Simulation summary

| Formula | Symmetry | System | Functional | Remark | Result |
|---|---|---|---|---|---|
| cubic CdTe | F-43m, #216 | H interstitial at the (111) coherent twin boundary, a rotation twin, charge +1 | HSE06 on r2SCAN geometries | not checked against measurements | segregation energy (on the lowest site in the fault, negative if bound, from the side of the polar fault on which the guest's energy is lower) -0.006 eV; segregation energy (on the lowest site near the fault, negative if bound, from the side of the polar fault on which the guest's energy is lower) -0.022 eV |
| gaseous Ga(nBu)Cl2 | - | - | PBE0-D3(BJ) | - | dipole moment 3.61 D; HOMO energy -8.27 eV; computed HOMO-LUMO gap 7.43 eV; zero-point energy 328.0 kJ/mol; standard entropy at 298 K 425 J/(mol K); harmonic wavenumber of the strongest infrared band 420 cm-1 |
| O-site N dopant in low-density a-InGaZnO<sub>4</sub> (4.75 g/cc) | - | at an O site originally bonded to Ga at 1.82 Å, In at 2.15 Å, In at 2.16 Å | hybrid DFT (HSE06) | a learned potential made the glass; not checked against measurements, and a related check on crystals missed; a single hole may be bound too weakly; one site in one model | effective correlation energy U 1.05 eV |
| H-for-O substitution in the W(110)/a-Al<sub>2</sub>O<sub>3</sub>/W(110) stack (excess O: 6.2 nm⁻²) | - | 1.5 Å from the electrode's outer plane at interface 1, at a site bonded to 1 Al + 3 W, 8.8×10¹³ per cm² | hybrid DFT (HSE06) | one site in one model; the defect moves or rebonds away from this site; another form of the defect shifts it differently; only its sign was checked against measurements | shift of the electron barrier (positive if the effective work function rises) 0.22 eV |
| SiH<sub>3</sub>O elimination from gaseous AlCl(OSiH<sub>3</sub>)⁺ yielding AlCl⁺ | - | - | ωB97M-V//ωB97X-D3(BJ) | not checked against measurements | dissociation energy at 0 K 5.41 eV |
| hexagonal Zr<sub>4</sub>Al<sub>3</sub> | P6/mmm, #191 | - | RPBE | not checked against measurements | Schottky defect formation energy per formula unit (defects far apart) 13.87 eV; antisite pair formation energy (defects far apart) 2.83 eV; Zr Frenkel pair formation energy (defects far apart) 6.94 eV; Al Frenkel pair formation energy (defects far apart) 5.85 eV |
| Si dangling bond (backed by three N) with P in place of the Si near the interface of Si3N4 on the polar faces of GaN | - | 1.0 Å into the amorphous Si3N4 from interface 2, the N face, (000-1), of GaN against Si3N4 | hybrid DFT (HSE06) | one site in one model | net spin moment (charge state -1) 1 μB; length of the P atom's shortest bond, to N (charge state -1) 1.709 Å; intrinsic atomic orbital (IAO) charge of the P atom (charge state -1) 0.64 e; largest Hirshfeld spin of one atom, on P (charge state -1) 0.59 μB |
| germanium (space group Fd-3m) with a substitutional nitrogen concentration of 1.4×10²¹ atoms/cm³ (3.12 at.%) | - | periodic array of neutral dopants, at the undoped r2SCAN lattice, no spin-orbit coupling, conduction band edge taken at L | LAK on r2SCAN geometries | not checked against measurements; one dopant per cell can't show mixed charge states | number of free carriers per dopant in the host's bands 0.00 |
| Sr-doped polar orthorhombic HfO<sub>2</sub> (Pca2₁) with Sr on 3.12% of cation sites and charge-compensating vacancies on 1.56% of O sites | - | clamped to the polar phase's (111) plane at 0% biaxial strain, in its own lowest orientation, one quasi-random Hf31SrO63 cell | r2SCAN+rVV10 | - | volume per cation site 33.36 Å³; mean in-plane stress (positive if tensile) 0.0 GPa |
| hexagonal LuIr<sub>3</sub>B<sub>2</sub> | P6/mmm, #191 | r2SCAN structure | LAK | - | product ρλ of resistivity and mean free path (constant mean free path, along a) 24.7 ×10⁻¹⁶ Ω m²; product ρλ of resistivity and mean free path (constant mean free path, along c) 9.94 ×10⁻¹⁶ Ω m²; product ρλ of resistivity and mean free path (constant mean free path, from the conductivity's mean over directions) 16.5 ×10⁻¹⁶ Ω m² |
| 2-atom Mo cluster on chlorinated monoclinic HfO2(-111), with 2.3 terminal Cl and 6.9 bridging Cl per nm² | - | lowest form found, including any reaction with the surface | HSE06+D3(BJ)//r2SCAN+rVV10 | the same calculation in r2SCAN+rVV10 missed its lab check; may include a change of the surface itself; it reacts with the surface, and a lower structure may well be missing; the program warned about an electronic state | binding energy per atom against isolated adatoms (positive if bound) 1.24 eV |
| reaction Ta(N(CH3)2)* + H* → Ta* + HN(CH3)2* on N-terminated ε-TaN(10-11) | - | - | optB88-vdW//rev-vdW-DF2 | the same calculation in rev-vdW-DF2 missed its lab check; the saddle is only one stage's, and another may be higher; DFT didn't follow the whole path | activation barrier from the separately adsorbed reactants 2.35 eV |
| short-circuited Pt/PbTiO<sub>3</sub>/Pt heterostructure (tetragonal P4mm film, all layers (001)-oriented) | - | 17 cation planes thick, ending in TiO2, at -1% biaxial strain, fcc Pt strained to fit the film, abrupt single-domain model | RPBE on r2SCAN+rVV10 geometries | the same calculation in HSE06 missed its lab check | electron barrier (interface that the polarization points away from) 0.85 eV; electron barrier (interface that the polarization points toward) 0.80 eV; hole barrier (interface that the polarization points away from) 0.94 eV; hole barrier (interface that the polarization points toward) 1.00 eV |
| amorphous SiO<sub>2</sub> with 4.1 OH/nm² | - | reaction O-SiH(NMe2)2* → O-SiH2(NMe2)* + MeN=CH2 (β-hydride elimination; following O-H* + SiH(NMe2)3 → O-SiH(NMe2)2* + HNMe2; the grafted Si is bonded to one O of the surface), 1.45 nm² cell | RPBE//r2SCAN+rVV10 | not checked against measurements; one patch of a glass that a learned potential made | reaction energy (to the separated products) 1.68 eV; reaction energy (to the separated products, at the best site found) 1.30 eV; reaction energy (to the adsorbed products, before desorption) 1.54 eV; desorption energy of the gaseous product 0.14 eV |
| c-Si | - | In-Ga pair (In<sub>Si</sub>–Ga<sub>Si</sub>), in its lowest form at each charge | DFT (r2SCAN) | - | relaxation volume (charge 0) 15.0 Å³; slope of the formation energy with tensile biaxial strain in the (001) plane (charge 0) -115 meV/%; slope of the formation energy with tensile strain under uniaxial stress along [110] (charge 0, minimum over orientations) -103 meV/%; slope of the formation energy with tensile strain under uniaxial stress along [110] (charge 0, maximum over orientations) -5 meV/% |
| t-Hf<sub>0.5</sub>Zr<sub>0.5</sub>O<sub>2</sub>:Ba (P42/nmc) with 3.12% Ba on the cation sublattice and 1.56% charge-compensating V_O on the O sublattice | - | clamped to the polar phase's (111) plane at 0% biaxial strain, in its own lowest orientation, one quasi-random Zr16Hf15BaO63 cell | r2SCAN+rVV10 | not checked against measurements; the tetragonal cell is distorted, and is tetragonal only on average | mean optical permittivity 4.91 |